Simulation summary

| formula | symmetry | system | method | remark | specific surface energy [J/m²] |
|---|---|---|---|---|---|
| nickel(II) stannate (NiSnO3) | R3c | (11-23) slab | r²SCAN+U | may be polar | 1.71 |
| W5B2C4 | P63/mmc | (20-21) slab | r²SCAN | - | 3.83 |
| BaSn5S6 | Pmn21 | (301) slab | r²SCAN+rVV10 | - | 0.39 |
| Sc3CoGa2Al9 | P4/mmm | (114) slab, non-spin-polarized | r²SCAN | - | 1.44 |
| Cs4Te2Se3S | P1 | (1-21) slab | r²SCAN+rVV10 | - | 0.32 |
| HgAs2O6 | P-31m | (10-11) slab | r²SCAN | - | 0.79 |
| CuHg2GaTe4 | I-42m | (110) slab | r²SCAN+rVV10 | - | 0.36 |
| Cs2CrTe2 | Ibam | (130) slab | r²SCAN | - | 0.15 |